Calculated properties

TASK predicts that V_O–N complex near the a-SiO<sub>2</sub>/a-InGaZnO<sub>4</sub> interface, model 2 (at a depth of 1.2 Å in amorphous InGaZnO<sub>4</sub> from interface 1) (remark: one site in one model; a metastable level in HSE06; the glass itself may hold the carrier; the defect moves or rebonds away from this site; a nearby site is lower; a lower state of another sort isn't counted; includes a wider rearrangement of the stack; an unsure charge correction; its depth differs with its charge; the same calculation in HSE06 missed its lab check) has a (+4/+3) charge transition level above the VBM of amorphous InGaZnO<sub>4</sub> of 2.32 eV.